{"formula": "Se₄TeO", "sg": "#5", "xc": "DFT (LDA)", "conduction-band effective mass [mₑ]": 0.46}